First-principles data

Tb3AlC [Pm-3m]; r2SCAN; Tb 5d projected DOS at the Fermi level (states/eV per Tb atom) 0.15; Al 3p projected DOS at the Fermi level (states/eV per Al atom) 0.13; C 2p projected DOS at the Fermi level (states/eV per C atom) 0.12